| formula | symmetry | case | observed | theory | remark | result |
|---|---|---|---|---|---|---|
| Ge1 N2 O1 Si1 | Cm, No. 8 | -1.5% biaxial strain in the (001) plane, indexed on the ordered cell | - | PBE0+D3(BJ)-ATM | - | computed largest energy gap near the Fermi level 6.042 eV; computed energy gap between occupied and unoccupied states 6.042 eV |
| InAl2Sb3 | P1 | neutral Al-on-In antisite (site 2 of 2), 24-atom cell | - | DFT-r2SCAN | - | computed largest energy gap near the Fermi level 1.260 eV; computed energy gap between occupied and unoccupied states 1.260 eV |
| orthorhombic BaCl2 | Pnma | Te substituting for Cl (12-fold site), 6.25% Te | - | DFT-PBEsol | - | computed largest energy gap near the Fermi level 2.909 eV; computed energy gap between occupied and unoccupied states 0.354 eV |
| LaP3O9 | C2221 | - | - | DFT-PBEsol | - | computed largest energy gap near the Fermi level 5.088 eV; computed energy gap between occupied and unoccupied states 5.088 eV |
| CsICl2 | R-3m | - | - | HSE06@PBE | - | computed largest energy gap near the Fermi level 3.178 eV; computed energy gap between occupied and unoccupied states 3.178 eV |
| gray Se | - | neutral O at an interstitial site, 27-atom supercell | undoped Se (P3121): band gap 1.85 eV (300 K) | PBE+D3 | - | computed largest energy gap near the Fermi level 0.790 eV; computed energy gap between occupied and unoccupied states 0.790 eV |
| rutile SnO<sub>2</sub> | P4<sub>2</sub>/mnm, No. 136 | neutral H at an interstitial site, biaxially strained by +2% in the (001) plane, cell of 24 atoms | SnO2 (P42/mnm): band gap 3.6 eV (n-type) | DFT-PBEsol | - | computed largest energy gap near the Fermi level 0.833 eV; computed energy gap between occupied and unoccupied states 0.000 eV |
| ordered Ge<sub>1.5</sub>Si<sub>1.5</sub>N<sub>4</sub> | R3, No. 146 | Bi at the Si position, 1/6 substitution | - | DFT (LDA) | doubtful: the moment doesn't fit the electron count, so bands are partly filled on this k-mesh | computed largest energy gap near the Fermi level 1.144 eV; computed energy gap between occupied and unoccupied states 0.000 eV |
| Li16 N8 Nb2 O1 | R-3, No. 148 | S at the N position (site 1 of 2), 1/8 substitution | - | HSE06@PBE | - | computed largest energy gap near the Fermi level 3.114 eV; computed energy gap between occupied and unoccupied states 0.822 eV; total magnetization of the cell 1 μB; max. atomic spin moment m<sub>s</sub> 0.261 μB |
| SnGeS4 | - | sheet | - | DFT-HSE06 | - | computed largest energy gap near the Fermi level 1.853 eV; computed energy gap between occupied and unoccupied states 1.853 eV |
| Cs2ClBr | P4/mmm | - | - | HSE06@PBE | - | computed largest energy gap near the Fermi level 5.784 eV; computed energy gap between occupied and unoccupied states 5.784 eV |
| Ti2SiGeO8 | Immm | Ta substituting for Ti, 1 in 6 | - | HSE03 | doubtful: a missing or small moment may come from starting with too little spin, or none | computed largest energy gap near the Fermi level 2.432 eV; computed energy gap between occupied and unoccupied states 0.000 eV; total magnetization of the cell 0.000 μB; max. atomic spin moment m<sub>s</sub> 0.000 μB |
| ordered Hf<sub>0.5</sub>Zr<sub>0.5</sub>O<sub>2</sub> | Cmmm, No. 65 | Si at the Hf position, 1/4 substitution | - | HSE06@PBE | - | computed largest energy gap near the Fermi level 4.914 eV; computed energy gap between occupied and unoccupied states 4.914 eV |
| ordered W<sub>0.5</sub>Mo<sub>0.5</sub>Te<sub>2</sub> | P-6m2, No. 187 | Sb at the Te position (next to 3 Mo), 1/16 substitution | - | DFT (LDA) | - | computed largest energy gap near the Fermi level 0.568 eV; computed energy gap between occupied and unoccupied states 0.000 eV |
| ordered Ge<sub>0.75</sub>Si<sub>0.25</sub>O<sub>2</sub> | C2/m, No. 12 | neutral Ge on the Si site, 48-atom supercell | - | DFT-HSE06 | - | computed largest energy gap near the Fermi level 4.420 eV; computed energy gap between occupied and unoccupied states 4.420 eV |
| Si9Ge3N16 | P1 | neutral Si vacancy (site 7 of 9), 28-atom cell | - | DFT (LDA) | doubtful: the run may have ended in a false, metastable or unconverged electronic or spin state | computed largest energy gap near the Fermi level 3.235 eV; computed energy gap between occupied and unoccupied states 0.000 eV |
| Al1 Ga1 In2 O6 | Cm, No. 8 | Cd at the In position (4-fold site), 1/6 substitution | - | DFT-PBE | - | computed largest energy gap near the Fermi level 1.136 eV; computed energy gap between occupied and unoccupied states 0.091 eV |
| MgCdTe2 | P-4m2 | - | - | rSCAN | - | computed largest energy gap near the Fermi level 2.017 eV; computed energy gap between occupied and unoccupied states 2.017 eV |
| As1 K3 | P6<sub>3</sub>/mmc, No. 194 | Ca at the K position (11-fold site), 5.56% Ca doping | - | HSE06+D3(BJ) | - | computed largest energy gap near the Fermi level 0.333 eV; total magnetization of the cell 1 μB; max. atomic spin moment m<sub>s</sub> 0.007 μB |
| Cd3S2Se | P3m1 | - | - | HSE06@PBE | - | computed largest energy gap near the Fermi level 1.476 eV; computed energy gap between occupied and unoccupied states 1.476 eV |
| Pb1 Sn1 Te2 | R-3m, No. 166 | Sb at the Pb position, 14.3% Sb doping | - | DFT-PBE | - | computed largest energy gap near the Fermi level 0.296 eV; computed energy gap between occupied and unoccupied states 0.000 eV |
| Ge2 Hf1 O8 Si1 | Pmmm, No. 47 | - | - | TPSS | - | computed largest energy gap near the Fermi level 1.581 eV; computed energy gap between occupied and unoccupied states 1.581 eV |
| Al1 Ga1 In1 N3 | P3m1, No. 156 | neutral Ga monovacancy (site 2 of 2), 36-atom supercell | - | DFT-PBEsol | doubtful: the moment doesn't fit the electron count, so bands are partly filled on this k-mesh | computed largest energy gap near the Fermi level 0.343 eV; computed energy gap between occupied and unoccupied states 0.000 eV |
| ordered HgS<sub>0.5</sub>Se<sub>0.5</sub> | P-4m2, No. 115 | neutral Se monovacancy, 32-atom supercell | - | HSEsol | - | computed largest energy gap near the Fermi level 1.084 eV; computed energy gap between occupied and unoccupied states 1.084 eV |